Simulation summary

When an N vacancy with added F near the interface of Si₃N₄ on the polar faces of GaN (6.0 Å deep in GaN, interface 2, N-face (0001̄) GaN/Si₃N₄) is calculated with TASK (remark: one site in one model; a metastable level in HSE06; the same calculation in HSE06 missed its lab check), the +2/+1 trap level above the GaN valence band edge is 2.69 eV and the +1/0 trap level above the GaN valence band edge is 1.95 eV.
We ran HSE06 on near-interface Ga dangling bond (N3 backbonds) + NH₂, SiO₂ on polar GaN (0.6 Å deep in GaN, interface 1, Ga-face (0001) GaN/SiO₂) (remark: one site in one model; a metastable level; a lower structure may be missing; the passivant also bonds to other atoms; its depth differs with its charge; this method missed its lab check) and found that its +2/+1 trap level above the GaN valence band edge is 1.12 eV and its +1/0 trap level above the GaN valence band edge is 0.21 eV.
We ran TASK on a Ga vacancy with added 2 H near the interface of Al2SiO5 on GaN(0001) (3.5 Å into the GaN from interface 1, the Ga face, (0001), of GaN against Al2SiO5) (remark: one site in one model; a metastable level in HSE06; includes a wider rearrangement of the stack; an unsure charge correction; a broken-symmetry spin state; the same calculation in HSE06 missed its lab check) and found that its +2/+1 trap level above the GaN valence band edge is 0.63 eV.